Calculated properties

According to r2SCAN on r2SCAN+rVV10 geometries, a Cl atom (bonded to Ga; one of 3 alike) of intact adsorbed GaCl3 on silanol-terminated α-quartz SiO₂(0001) slab (geminal SiOH: 9.7 nm⁻²) (at a coverage of 0.70/nm²) has a Bader charge on Cl in the ground state of -0.58 e, a Bader charge on Cl in the core-hole state, including the charge of the hole of 0.12 e, a ΔN_Bader of the adsorbate (core-hole state minus ground state, overestimates charge transfer) of 0.09 and a highest minus lowest initial-state Cl 2p3/2 core-level shift (CLS) among like atoms of 0.29 eV. According to r2SCAN on r2SCAN+rVV10 geometries, a Cl atom (bonded to Zn of the surface) of the adsorbed product of the step O-SnCl3* + H2O → O-SnCl2(OH)* + HCl (earlier: SnCl4 binds at O-H and loses Cl as HCl) on (0001) face of wurtzite-structure ZnO after hydroxylation, carrying 5.6 OH bridges per nm² (at a coverage of 0.92/nm²) (remark: the slab has an unscreened polarization field; the product may have lower forms) has a Bader charge on Cl in the ground state of -0.67 e, a Bader charge on Cl in the core-hole state, including the charge of the hole of 0.03 e and a ΔN_Bader of the adsorbate (core-hole state minus ground state, overestimates charge transfer) of 0.26.